At the DFT (LDA) level, MgGeSi2O6 (R3) shows a m_h* (harmonic average over directions) of 1.173 m0.

According to revPBE+D3, a two-dimensional crystal of Sb2Te3 (R-3m) (layer count 1) has a m_h* (harmonic average over directions) of 0.257 m0.

According to DFT-PBEsol, ScInAlN3 (Cc) (remark: doubtful) has a m_h* (harmonic average over directions) of 1.619 m0.

According to PBE+D3(BJ), a two-dimensional crystal of SiS2 (P42/nmc) (N = 4 layers) (remark: doubtful) has a m_h* (harmonic average over directions) of 0.620 m0.